DFT results

amorphous HfO2 on amorphous InGa3Zn2O8, Ga atom (bonded to 5 O at 1.84 to 2.08 Å; 2.5 Å from the defect's centre; 5.7 Å into the amorphous InGa3Zn2O8 from the other interface) at an O vacancy with added 2 H (charge +4; 6.2 Å into the amorphous InGa3Zn2O8 from the interface) in a stack / PBEsol ΔSCF on HSE06 geometries (remark: atoms' shifts narrowly missed their lab check; one small model of the interface; includes a wider rearrangement of the stack; atoms move off their sites; the passivant doesn't stay bonded at the defect) / change in the same atom's Ga 2p binding energy on introducing the defect: 0.46 eV / contribution of initial-state effects to the gallium 2p XPS shift compared with the same atom without the defect: 0.46 eV / core-hole screening contribution to the Ga 2p shift with respect to the same atom in the absence of the defect: 0.00 eV